When substitutional phosphorus on the hafnium site in monoclinic HfO2 (defect charge 0, electron spin 1/2, point symmetry ~C1) is calculated with PBEsol on HSE06 geometries (remark: this charge is never the stable one), the N↑ − N↓ summed over all Hf atoms is 0.03 electrons, the N↑ − N↓ summed over all O atoms is 0.46 electrons and the N↑ − N↓ summed over all P atoms is 0.51 electrons.
When the gas-phase reaction Ru(MeCp)(dmpd) → Ru(MeCp) + dmpd (dmpd: 2,4-dimethylpentadienyl) is calculated with a collision-limit estimate on ωB97M-V//PBE0-D3(BJ) (remark: not checked against measurements; unsure, as CCSD(T) disagrees), the upper limit of log10 k∞ (k∞ in s⁻¹) at 200 °C is -34.0, the upper limit of log10 k∞ (k∞ in s⁻¹) at 300 °C is -24.3 and the upper limit of log10 k∞ (k∞ in s⁻¹) at 400 °C is -17.5.
We ran RPBE ΔSCF on r²SCAN+rVV10 geometries on a C atom (bonded to N and 3 C; C-N 1.49 Å, C-C 1.53 Å) of intact adsorbed SiH2(NHtBu)2 on (111)-oriented CoSi2 with a bare surface ending in the atomic planes Si, Co, Si (0.91 nm⁻² coverage) (remark: not checked against measurements; at best metastable, as a reacted form is lower; the hole is probably overscreened in this small cell) and found that its core-level C 1s binding-energy shift (relative to C bonded to N and 3 C in gaseous SiH2(NHtBu)2, after adding the adsorbate-free surface's work function) is 0.02 eV.
When a 180° domain wall on the (110) plane of Pca2_1 Hf0.5Zr0.5O2 (a twin that exchanges a and b, by the operation (b,-a,-c), cations ordered in planes that alternate along c) is calculated with r²SCAN+rVV10, the average bond length of Zr in the domain interior is 2.160 Å, the average bond length of Hf in the domain interior is 2.144 Å, the mean Zr bond length at the domain wall is 2.159 Å, the mean Hf bond length at the domain wall is 2.167 Å, the mean bond length l_av of Hf at the top of the barrier to domain-wall motion is 2.202 Å and the mean bond length l_av of Zr at the top of the barrier to domain-wall motion is 2.225 Å.
When substitutional silicon on the niobium site in hexagonal NbN in #187 is calculated with DFT (r2SCAN) (remark: not checked against measurements), the defect formation energy of dissolved Si, chemical potentials fixed by bulk Si and bulk Nb is 4.48 eV.
We ran r²SCAN-D4//PBE0-D3(BJ) on the gas-phase reaction Mg(acac)2(AsH3) → Mg(acac)2 + AsH3 (acac: acetylacetonato) (remark: not checked against measurements; a ligand is only loosely held) and found that its bond dissociation enthalpy at 298 K is 10.3 kJ mol⁻¹.
We ran binary-encounter-Bethe (BEB) theory on Hartree-Fock orbitals with an ωB97M-V threshold on gaseous TaOCl (name: chlorooxotantalum) (remark: not checked against measurements; Hartree-Fock's electronic state may differ from DFT's; a ground state's spin is unsure; spin-contaminated; lacks the spin-orbit correction) and found that its total electron-impact ionization cross section at 70 eV is 9.13 Å², its total electron-impact ionization cross section at 100 eV is 8.87 Å², its total electron-impact ionization cross section at 200 eV is 7.07 Å², its total electron-impact ionization cross section at 500 eV is 4.18 Å² and its total electron-impact ionization cross section at 1000 eV is 2.55 Å².
When the vapor-phase conversion of Co(CO)3 into Co(C2H5)I(CO)3 via CH3CH2I oxidative addition is calculated with ωB97M-V//ωB97X-D3(BJ) (remark: this method missed its lab check on activation energies; backside and radical paths weren't searched), the enthalpy barrier at 298 K with respect to the free reactants on the doublet potential energy surface is 63.6 kJ mol⁻¹.